First-principles data

formula & symmetry & functional & computed band gap [eV] \\
\hline
Hf$_3$Zr$_4$N$_7$ & C2/m & LDA & 0.00 \\